First-principles data

When a N-on-O substitution (N_O) in indium gallium zinc oxide [#63] (at (x, y, z) = (0.24, 0.51, 0.25), Wyckoff 8g) is calculated with r²SCAN with HSE06 band edges, the FWHM at 300 K of the luminescence from hole capture by a centre of charge -1 is 0.43 eV. We ran DFT (r2SCAN) on the random-alloy phase of Hf0.5Ti0.5CuSn [#186] and found that its site-averaged size of the atomic-sphere spin moment on titanium is 0.43 Bohr magnetons. When a N-on-Ga antisite (N_Ga) in InGaN2 [#26] is calculated with r²SCAN with HSE06 band edges, the (+1/0) thermodynamic transition level above the valence band edge is 1.18 eV and the (+1/0) thermodynamic transition level below the conduction band edge is 0.40 eV. When V2Se [P4/nmm] is calculated with r²SCAN+rVV10, the closest V–Se contact distance is 2.51 angstrom and the minimum V–V interatomic distance is 2.62 angstrom. We ran hybrid DFT (HSE06) on the (110) surface of BaGaSbO5 [C2/c] (ending in O over Ba, from the bulk band edges) and found that its ionization energy is 6.9 eV. We ran r²SCAN with HSE06 band edges on La on Ba's site in Ba6SrZr(BO3)6 [R-3] and found that its FWHM at 300 K of the luminescence from hole capture by a centre of charge 0 is 0.74 eV. We ran hybrid DFT (HSE06) on a (201)-oriented surface of Ba3AlAs3 [#64] (terminated by Ba over As, Ba, As, Al, Ba, As and Ba, from the bulk band edges) and found that its CBM depth below vacuum is 1.9 eV. We ran DFT (r2SCAN) on the Be–C complex (Be_Al–C_As) in B3 aluminum arsenide and found that its energy of the lowest-lying structure found with net charge -2 and pair distance 4.71 Å, referenced to the closest pair is -0.45 eV. When interstitial Cd in wurtzite CdS [P63mc] is calculated with r²SCAN+rVV10 with HSE06 band edges (remark: further charges may be stable), the (+2/+1) thermodynamic transition level above the valence band edge is 1.82 eV, the (+2/+1) thermodynamic transition level below the conduction band edge is 0.41 eV, the (+1/0) thermodynamic transition level above the valence band edge is 1.99 eV and the (+1/0) thermodynamic transition level below the conduction band edge is 0.24 eV. When a (11-21)-oriented surface of LaMgZn [#189] (terminated by MgZn over La) is calculated with DFT (r2SCAN), the work function Φ is 3.5 eV. We ran r²SCAN with HSE06 band edges on Sb vacancy in TmPtSb [F-43m] (remark: 4f levels left out) and found that its (+1/0) thermodynamic transition level above the valence band edge is 0.05 eV, its (+1/0) thermodynamic transition level below the conduction band edge is 0.57 eV, its (0/-1) thermodynamic transition level above the valence band edge is 0.35 eV and its (0/-1) thermodynamic transition level below the conduction band edge is 0.26 eV. When a S-on-O substitution (S_O) in P2Te2O9 [#9] (4a site (0.48, 0.11, 0.39), most favorable growth conditions for the defect) is calculated with r²SCAN with HSE06 band edges (remark: further charges may be stable), the formation energy at the VBM for charge state +2 is -2.26 eV, the formation energy at the VBM for charge state +1 is -0.21 eV and the formation energy at the VBM for charge state 0 is 0.92 eV. When Mg at an interstitial site (Mg_i) in t-zirconium dioxide is calculated with DD-RSH-CAM (remark: further charges may be stable), the ZPL (h⁺ capture at q = +1) is 5.79 eV, the dFC (hole capture, initial charge state +1) is 1.06 eV, the average phonon energy ⟨ħω⟩ for hole trapping at a defect of charge +1 is 71 meV, the lower bound on the electron–phonon coupling strength (Huang–Rhys S) for hole capture at defect charge +1 is 15.0, the classical hole capture barrier from the configuration coordinate diagram (initial charge +1) is 5.31 eV and the PL band maximum ħω_max for radiative capture of a VBM hole in charge state +1 is 4.74 eV. We ran DFT (r2SCAN) on a (0001)-oriented surface of Sc5Ge3S [#193] (terminated by Sc2S over Sc3Ge3) and found that its work function Φ is 2.6 eV. When interstitial F in orthorhombic YF3 [Pnma] (in the growth that favours it most) is calculated with r²SCAN with HSE06 band edges, the formation energy with the Fermi level at midgap is 0.38 eV. We ran DFT (r2SCAN) on EuNi2Si2 [#139] and found that its closest Ni–Si contact distance is 2.30 angstrom and its closest Eu–Si contact distance is 3.11 angstrom.